Simulation summary

- Pt₂CuZn [I4/mmm, No. 139], (100)-oriented surface, 4.0 Å film: HSE06 hybrid DFT near-Fermi-level density of states (DOS, window half-width ≈ 0.2 eV) 0.328 states/eV per atom